According to SG4, ordered ZnS₀.₄Se₀.₄Te₀.₂ (No. 160) (+3% biaxial strain in the (10-10) plane) has a calculated band gap of 0.00 eV. At the PBEsol level, PbSiSnSr₂ (No. 6) (-2.4% biaxial strain in the (010) plane) shows a calculated band gap of 0.00 eV. At the B1WC level, O₄PtSe (No. 82) (on the lattice of PtSO4) shows a calculated band gap of 2.68 eV. At the HSE06+D3 level, B₂C₈HgN₈ (No. 164) shows a calculated band gap of 6.46 eV.